DFT results

CdLi2S4Sn(230) surface (space group Pmn2_1) | r2SCAN+rVV10 | surface energy γ: 0.43 J m⁻²
BaCuSn2 (space group Cmcm), (100) surface | LDA | work function Φ: 3.53 eV
Nb3O9Y(10-1) surface (space group P2_1/m) | r2SCAN | surface energy γ: 1.06 J m⁻²
Cs2F6V (space group Cmcm) | r2SCAN+U | bulk modulus B: 27 GPa
Rb2NaMoCl6 (space group Fm-3m) | HSE06 with independent particles | constringence from HSE06 hybrid-functional bands: 33.5 | HSE06 high-frequency dielectric constant in the independent-particle approximation: 2.89 | linear absorption coefficient at a wavelength of 193 nm from HSE06 hybrid-functional bands: 42.56 per μm
Cu2MgSiTe4 (space group I-42m) | DD-RSH-CAM with spin-orbit coupling | calculated Eg: 1.59 eV
KS8Sn4 (space group C2/m) | r2SCAN+rVV10 | G-modulus: 13 GPa | E-modulus: 32 GPa
Ho2Ir2Si (space group C2/c) | r2SCAN (remark: 4f levels left out) | calculated Eg: 0.00 eV
InS3Si (space group P-31m) | HSE06 | net spin moment: 0.00 Bohr magnetons per atom
N2O3Ti3(110) surface (space group Cmcm) | r2SCAN+rVV10 | surface energy γ: 1.13 J m⁻²
cubic mercury telluride (space group F-43m), non-spin-polarized | r2SCANh | volumetric mass density: 7.75 g cm⁻³ [measured: HgTe (F-43m): density 8.17 g/cm³]
Cu5Ti(210) surface (space group F-43m) | r2SCAN | surface energy γ: 1.82 J m⁻²